First-principles data

formula	space group	theory	result
Hf2P4ScZr	P2/m	r2SCAN	mean Bader charge (Sc) 1.65 e; mean Bader charge (Hf) 1.84 e; mean Bader charge (Zr) 1.76 e; mean Bader charge (P) -1.77 e
SrPt3Ge	I4mm	r2SCAN	mean Bader charge (Sr) 1.44 e; mean Bader charge (Pt) -0.67 e; mean Bader charge (Ge) 0.57 e